DFT results

When Hf₂ZrSe₄Te₂ (C2/m) is calculated with PBE+D3(BJ), the average volume per atom is 26 Å³/atom.
In experiments on Pb (Fm-3m), the shear modulus is 5.5 GPa (fcc), the Young's modulus is 16 GPa (fcc, 298 K), the C11 is 49.5 GPa (fcc, single crystal, 298 K), the C12 is 42.3 GPa (single crystal, 298 K, adiabatic), the C44 is 14.98 GPa (fcc, single crystal, 296 K, adiabatic) and the Poisson's ratio is 0.44 (fcc, 298 K). When face-centered cubic Pb is calculated with MACE-MPA-0 (machine-learned potential), the Hill-averaged shear modulus GH is 9.87 GPa, the aggregate Young's modulus Y (VRH) is 27.40 GPa, the c11 is 48.93 GPa, the c12 is 36.86 GPa, the c44 is 13.72 GPa and the ν_VRH is 0.388.
We ran PBE on Pb₂SSe(112̄0) surface (R3̄m) (4.3 Å film) and found that its γ_surf is 0.2 J/m².
When a Br_S center (site 1 of 4) in W₃MoS₈ (Pmm2) (1 in 16) is calculated with PBE+rVV10L (remark: doubtful: it includes the strain energy of another functional's geometry), the substitutional energy is 1.9 eV.
We ran PBE on In substituting for Cd (site 3 of 3) in Cd3ZnS2Se2 (Pm) (1 in 12) and found that its a is 7.335 Å, its cell length b is 4.213 Å, its c is 7.321 Å, its mean distance between the dopant and its 4 nearest neighbours is 2.668 Å and its ΔV_atom/V_atom is 1.146 %.
When CdZn₂S₃(100) surface (I4̄m2) (7.9 Å film) is calculated with PBE+rVV10L (remark: doubtful: it includes the strain energy of another functional's geometry), the γ_surf is 0.5 J/m².
When TiPtSe₂Te₂ (P3m1) is calculated with rev-vdW-DF2, the density of states within about 0.4 eV of the Fermi energy is 0.402 states/eV per atom.
We ran PBE on a sheet of Ga2SeS (P63mc) (2 layers) and found that its calculated band gap Eg is 1.7 eV.